monoclinic NaOH was studied in DFT-PBE (remark: doubtful), where its lowest zone-center optical phonon frequency (negative if imaginary) equals -188.8 cm⁻¹.